DFT (LDA) gives RbLiPdF6 (P312) a calculated minimum direct band gap of 2.344 eV.

DFT-PBEsol gives Ta8Ni (I4/mmm) a C33 of 285.6 GPa, a C44 of 77.34 GPa, a Poisson's ratio (Voigt–Reuss–Hill average) of 0.345, an aggregate compressional wave velocity VP of 4.310 km s⁻¹, a vt (polycrystal) of 2.097 km s⁻¹ and a Debye temperature from elastic wave velocities of 273.4 K.

DFT-PBEsol gives Sc4CNS2 (P2/m) a density of states within about 0.4 eV of the Fermi energy of 0.242 states/eV per atom.

DFT-PBEsol gives MgBeCd2Te4(010) surface (Cm) (6.6 Å film) a calculated band gap Eg of 1.62 eV.

MACE-MPA-0 (machine-learned potential) gives Ca2V2O7 (C2/m) an isotropic shear modulus μ (Hill approximation) of 28.66 GPa, an E_Hill of 75.89 GPa, a Poisson's ratio (Voigt–Reuss–Hill average) of 0.324, an aggregate compressional wave velocity VP of 6.191 km s⁻¹, a vt (polycrystal) of 3.160 km s⁻¹ and a Debye temperature from elastic wave velocities of 423.1 K.

DFT-PBEsol predicts that a (010) film of Hf4O (about 14 Å thick, with Sn for the outermost Hf) has a work function Φ of 4.37 eV.

HISS predicts that RbKMoCl4Br2 (C2) has a calculated band gap Eg of 2.22 eV.

HISS gives Ti5PtZn2(100) surface (I4/mmm) (5.7 Å film) a density of states within about 0.2 eV of the Fermi energy of 0.777 states/eV per atom.

OFR2 gives a sheet of GeC (P2/m) (3 layers) a work function Φ of 4.32 eV.

DFT (r2SCAN) predicts that K3OBr(100) surface (P4/mbm) (10.9 Å film) has a γ_surf of 0.30 J/m2.

r2SCAN+rVV10 predicts that neutral indium on the arsenic site (In_As) (site 2 of 2) in In6P2As3Sb (P-4m2) (24-atom cell) (remark: doubtful: the moment doesn't fit the electron count, so bands are partly filled on this k-mesh) has a total magnetic moment per cell of 0.962 μ_B and a largest local magnetic moment (spin contribution) of 0.144 μ_B.

TM predicts that YCuSi(11-20) surface (P-6m2) (4.1 Å film) has a density of states within about 0.2 eV of the Fermi energy of 0.587 states/eV per atom.

TM predicts that ScZrRh2(110) surface (Fm-3m) (11.4 Å film) has a density of states within about 0.2 eV of the Fermi energy of 0.561 states/eV per atom.

DFT (r2SCAN) predicts that Hf3ZrSe4H8 (R3m) has a hole effective mass (harmonic mean over directions) of 1.152 mₑ and an energy relative to the composition-weighted average of HfSeH2 and ZrSeH2 in their R3m forms of -0.375 meV per atom.

hybrid DFT (HSE06) gives a nickel dopant on a ruthenium site (Ni_Ru) (next to 6 Ru and 8 Zr) in Zr2Ru3In (P4/mmm) (1 in 12) a substitution energy E_sub of 0.97 eV.

DFT (r2SCAN) gives a (100) film of AgZn2GaS4 (about 11 Å thick ({110} on the underlying tetragonal axes), with Te for the outermost S) an electron affinity (EA) of 4.23 eV.

hybrid DFT (HSE06) gives neutral sulfur on the lead site (S_Pb) (site 1 of 3) in Pb5SnS6 (C2/m) (36-atom cell, from the pure elements) (remark: doubtful: it includes the strain energy of another functional's geometry) a defect formation energy of 1.73 eV.

DFT-PBEsol predicts that the (100) surface of Na2TlPO4 (I-42m) (8.4 Å film) has a γ_surf of 0.55 J/m2.

rVV10 gives neutral tin on the tantalum site (Sn_Ta) (site 2 of 2) in Ta3Sn (P4/mmm) (32-atom cell, Ta-rich) (remark: doubtful: it includes the strain energy of another functional's geometry) a defect formation energy of 0.68 eV.

DFT (r2SCAN) predicts that CuAg3Sn2S4Se2 (P1) has a Cu–neighbour distance averaged over the 4 closest atoms of 2.336 angstrom.

DFT (r2SCAN) gives neutral strontium on the magnesium site (Sr_Mg) in SrMg2In9 (P4/mmm) (24-atom cell, from the pure elements) a defect formation energy of -1.15 eV.

DFT (LDA) predicts that Ni (Fm-3m) has a magnetic moment of 0.61 Bohr magnetons per atom. In experiments on it, the saturation moment per atom is 0.604 μB (fcc).

rev-vdW-DF2 predicts that Lu substituting for Pt in fluorite-type PtSn2 (Fm-3m) (1 in 8) (remark: doubtful: it includes the strain energy of another functional's geometry) has a substitution energy E_sub of 1.69 eV.

hybrid DFT (HSE06) gives SnSi4 (I-4m2) a calculated widest gap in the density of states around EF of 0.574 eV and a calculated occupied-unoccupied gap of 0.574 eV.

HISS+SOC predicts that a (001) film of LiInF3 (about 13 Å thick (on the ordered crystal's own axes), with Ga for the outermost In) has a calculated band gap Eg of 0.00 eV.

DFT-PBEsol predicts that a neutral H interstitial in Ca2Pt4GaSn3 (P-4m2) (30-atom cell, from the pure elements) has a defect formation energy of -0.04 eV.

hybrid DFT (HSE06) gives Y2PtSi(001) surface (P21/m) (21.9 Å film) (remark: doubtful: it includes the strain energy of another functional's geometry) a γ_surf of 1.30 J/m2.

PET-OMat-S (machine-learned potential) predicts that neutral gallium on the boron site (Ga_B) in Ga4BAs5 (I-4) (40-atom cell, from the pure elements) has a defect formation energy of -0.76 eV.

hybrid DFT (HSE06) predicts that Sc4NS (C2/m) (remark: doubtful: it includes the strain energy of another functional's geometry) has a ΔHf of -1.33 eV atom⁻¹.

r2SCAN+SOC gives HfTi2Ge2(101) surface (P4/mbm) (12.2 Å film) a work function Φ of 3.81 eV.

rVV10 predicts that a sheet of gamma-PdCl2 (P21/c) (4 layers) has an electron effective mass m* of 0.69 mₑ.

SevenNet-l3i5 (machine-learned potential) predicts that Si substituting for Mn in Cu2Sb-type MnAlGe (P4/nmm) (1 in 8) has a substitution energy E_sub of 0.98 eV.